Simulation summary

| Formula | System | Functional | Remark | Ir 4f7/2 core-level binding energy (CLBE, Fermi-level reference, aligned to one measured peak) [eV] | Ir 4f7/2 chemical shift referenced to the substrate's own Ir 4f7/2 line [eV] | Initial-state part of BE(Ir 4f7/2) − BE(substrate Ir 4f7/2) [eV] | Ir 4f7/2 XPS shift due to final-state effects, measured from the substrate's own peak [eV] |
|---|---|---|---|---|---|---|---|
| (2×2)-O_fcc/Ir(111) at θ_O = 0.25 | surface Ir atom (bonded to 9 Ir, and to O of the adsorbate; 1.2 Å below the adsorbate-free surface's top heavy atom) beside intact adsorbed acetylacetone (enol), 0.98 nm⁻² coverage | r2SCAN ΔSCF on r2SCAN+rVV10 geometries | its lab check passed, but had no case like this; a bond of the surface opens | 60.83 | 0.02 | -0.04 | 0.06 |